crystal	symmetry	system	theory	reciprocal of the direction-averaged inverse hole effective mass [m_e]
Ca₂SbTaO₆	I4/m	under 6 GPa pressure	r2SCAN+D3(BJ)	0.352